First-principles data

Crystal  Symmetry  Method  Result
La3Ni4Zn4  Immm  DFT-r2SCAN  electrons per atom (filled shells, Zn 3d) 9.9; band centre from the Fermi level (filled shells, Zn 3d) -7.30 eV
LaYRhZn  F4̄3m  DFT-r2SCAN  unscreened plasma energy of free electrons 4.71 eV; lowest plasmon 11.05 eV; plasmonic quality −ε1/ε2 at 633 nm 0.07; sunlight absorbed by an opaque piece 42 %; daylight through a 10 nm film 38 %; mean interband ε2 from 800 to 2500 nm 35
HgCd₂Te₃  Cmc2₁  r²SCAN+rVV10  electron mass (along c) 0.064 m_e; electron mass (along b) 0.070 m_e; electron mass (along a) 0.070 m_e
Pd₅Ga₂Ge  Pbam  DFT-r2SCAN  nearest neighbours (Pd–Ge) 2.45 Å; nearest neighbours (Pd–Ga) 2.52 Å